{"formula": "KF", "sg": "Pm-3m", "case": "(110) surface, 13.5 Å film", "xc": "DFT (LDA)", "remark": "doubtful: it includes the strain energy of another functional's geometry", "specific surface energy [J m⁻²]": 0.4}
{"formula": "Sr2P2O7", "sg": "C2/m", "xc": "DFT-HSE06", "formation energy per atom [eV/atom]": -2.9}
{"formula": "Sn2PtSe6", "sg": "R-3", "case": "sheet, 1 layer", "xc": "vdW-DF3-opt2", "theoretical energy band gap [eV]": 1.4}
{"formula": "BaSr2Fe2O6", "sg": "I4/mmm", "xc": "PET-OMat-S (machine-learned potential)", "remark": "not the ground state", "Hill-averaged shear modulus GH [GPa]": 49.38, "VRH-averaged elastic modulus E [GPa]": 127.4, "elastic tensor component C11 [GPa]": 146.3, "elastic tensor component C12 [GPa]": 98.68, "elastic tensor component C13 [GPa]": 59.00, "elastic tensor component C33 [GPa]": 185.4}
{"formula": "(100) Cs2OsO2Cl4 surface", "sg": "I4/mmm", "case": "d_slab = 3.6 Å", "xc": "DFT-PBEsol", "theoretical min. direct gap [eV]": 1.683}
{"formula": "Be2Si2AsP3", "sg": "C2", "xc": "DFT-r2SCAN", "effective mass of electrons [m_0]": 0.35}
{"formula": "Cu8Sn", "sg": "I4/mmm", "xc": "HISS", "theoretical energy band gap [eV]": 0.0}
{"formula": "Ca2RhAl3", "sg": "P63/mmc", "xc": "PET-OMat-S (machine-learned potential)", "remark": "without LO-TO splitting", "maximum zone-center phonon frequency (no LO-TO splitting) [1/cm]": 356}
{"formula": "Ba2CuF6", "sg": "Cmce", "case": "neutral copper monovacancy (V(Cu)), cell size N_atoms = 36", "xc": "r2SCAN+rVV10", "remark": "doubtful: the moment doesn't fit the electron count, so bands are partly filled on this k-mesh", "net μ_spin per cell [μB]": 3.283, "highest spin magnetic moment among all atomic sites [μB]": 1.078}
{"formula": "(100) wurtzite-derived BeSiN2 surface", "case": "d_slab = 5.0 Å", "xc": "BEEF-vdW", "remark": "doubtful: it includes the strain energy of another functional's geometry", "specific surface energy [J m⁻²]": 2.1}
{"formula": "Ga4Al4As7Sb", "sg": "Cm", "case": "In substituting for Al (site 4 of 4), 1 in 8", "xc": "TM", "theoretical width of the largest electronic gap close to EF [eV]": 0.746, "theoretical electronic gap between occupied and empty levels [eV]": 0.746}
{"formula": "(100) MgZn2Se2Te surface", "sg": "Imm2", "case": "d_slab = 4.1 Å", "xc": "DFT-HSE06", "electron affinity (EA) [eV]": 2.9}
{"formula": "SiGe", "sg": "P21/m", "experimental value": "Si0.5Ge0.5 (alloy, amorphous): optical gap 1.45 eV (film, hydrogenated a-Si,Ge:H, about 50 at.% Ge, glow discharge, Tauc plot)", "xc": "DFT-PBEsol", "theoretical width of the largest electronic gap close to EF [eV]": 0.414, "theoretical electronic gap between occupied and empty levels [eV]": 0.414}
{"formula": "Fe2Co4Si3Ge", "sg": "Pmm2", "xc": "PBEsol+DMFT", "max. long-lived d moment (PM state) [μB]": 1.758, "maximum equal-time d-shell moment [μB]": 2.260}
{"formula": "Hf2Ti2Se7Te", "case": "nanosheet", "xc": "vdW-DF3-opt2", "work function Φ [eV]": 5.4}
{"formula": "In3Ga2Al3P8", "sg": "Pm", "xc": "DFT-PBEsol", "remark": "doubtful", "average electronic part of the relative permittivity": 9.866, "n_avg (long-wavelength limit, mean over directions)": 3.141}
{"formula": "C15 NbCr2", "sg": "Fd-3m", "case": "Ag substituting for Nb, 1 in 8", "xc": "DFT-HSE06", "substitutional energy [eV]": 1.6}
{"formula": "PtBi2", "sg": "Pnnm", "case": "(100) surface, 11.2 Å film", "xc": "DFT-r2SCAN", "specific surface energy [J m⁻²]": 1.0}
{"formula": "(010) GaAl2As2Sb surface", "sg": "Imm2", "case": "d_slab = 18.5 Å", "xc": "DFT-HSE06", "IP [eV]": 5.1}
{"formula": "Gd2S3", "sg": "Pnma", "xc": "DFT-PBEsol", "formation energy per atom [eV/atom]": -2.2}
{"formula": "Sr4MnSnO8", "sg": "P4/mmm", "case": "Se substituting for O (next to 1 Sn), 1 in 16", "xc": "v2-sregTM", "remark": "not the ground state", "electronic density of states near the Fermi level (within about 0.4 eV) [states/eV per atom]": 0.228, "spin polarisation of the electronic states near the Fermi level [%]": 36.78, "net μ_spin per cell [μB]": 6.032, "highest spin magnetic moment among all atomic sites [μB]": 2.661}
{"formula": "Cu3Au-type PtNi3", "case": "sodium incorporated on the nickel sublattice (Na(Ni)), 1 out of 24", "xc": "BEEF-vdW", "remark": "doubtful: it includes the strain energy of another functional's geometry", "substitutional energy [eV]": 1.3}
{"formula": "Ba2CaYTe4", "sg": "P2/m", "case": "titanium incorporated on the yttrium sublattice (Ti(Y)), 1 out of 4", "xc": "DFT-r2SCAN", "substitutional energy [eV]": 2.1}
{"formula": "(110) VWSn surface", "sg": "I4/mmm", "case": "d_slab = 4.5 Å", "xc": "WC", "net magnetic moment μ [μ_B/atom]": 0.3}